- potassium azide (KN3) [#166]: PBEsol ρ_calc 1.67 g/cm3 [experiment: KN3 (body-centred tetragonal, I4/mcm): density 2.04 g/cm³]
- VCs3Cl2F4 [#123]: r2SCAN+U ρ_calc 4.17 g/cm3
- CaC2-II [C2/c]: r²SCAN ρ_calc 2.21 g/cm3, cohesive energy of the solid 5.91 eV atom⁻¹ [experiment: density 2.17 g/cm³ (II, X-ray density)]
- SeO3Cl2 [Cm]: r2SCAN+D4 ρ_calc 2.34 g/cm3, energy relative to competing phases 212 meV per atom
- Al3Mo2 [#164]: r²SCAN ρ_calc 5.08 g/cm3, energy relative to competing phases 324 meV per atom, cohesive energy of the solid 4.43 eV atom⁻¹, total DOS at the Fermi energy 0.34 per eV per atom
- OsZr3 [#63]: r²SCAN ρ_calc 9.07 g/cm3, energy relative to competing phases 58 meV per atom, cohesive energy of the solid 6.55 eV atom⁻¹, total DOS at the Fermi energy 1.03 per eV per atom
- SnPtNd [#62]: PBE ρ_calc 10.77 g/cm3, total DOS at the Fermi energy 0.57 per eV per atom
- Mn2Lu2O5 [#63]: r2SCAN+U ρ_calc 8.21 g/cm3
- Mo4Nb3N5 [#187]: r²SCAN ρ_calc 8.85 g/cm3, cohesive energy of the solid 6.30 eV atom⁻¹, total DOS at the Fermi energy 0.38 per eV per atom
- Y4CAsS2 [I4/mmm]: r²SCAN ρ_calc 5.00 g/cm3, cohesive energy of the solid 5.83 eV atom⁻¹, total DOS at the Fermi energy 0.20 per eV per atom
- PbFCl-type gadolinium oxide chloride: r²SCAN ρ_calc 6.62 g/cm3, energy relative to competing phases -155 meV per atom, cohesive energy of the solid 6.10 eV atom⁻¹
- Sr2FeN2 [I4/mmm]: r²SCAN ρ_calc 4.64 g/cm3, energy relative to competing phases 115 meV per atom, cohesive energy of the solid 4.20 eV atom⁻¹, total DOS at the Fermi energy 0.62 per eV per atom
- Fe3Ag4O7 [#148]: r2SCAN+U ρ_calc 6.63 g/cm3
- MgMnGe [F-43m]: r²SCAN ρ_calc 4.25 g/cm3, energy relative to competing phases 105 meV per atom, cohesive energy of the solid 3.14 eV atom⁻¹
- lithium borocarbide (LiBC) [#194]: r²SCAN ρ_calc 2.17 g/cm3, cohesive energy of the solid 5.58 eV atom⁻¹
- PbCsSb [#12]: r2SCAN+rVV10 ρ_calc 6.16 g/cm3, energy relative to competing phases -47 meV per atom, cohesive energy of the solid 2.69 eV atom⁻¹, total DOS at the Fermi energy 0.11 per eV per atom